CSi3 (P-6m2, hexagonal), (0001) in-plane biaxial strain of +0.75% by HSE06 -> mean density of states in a window of roughly ±0.2 eV centred on E_F 0.089 states/eV per atom, total energy per atom referenced to zero strain 1.454 meV/atom, average in-plane stress (tensile positive) 1.974 GPa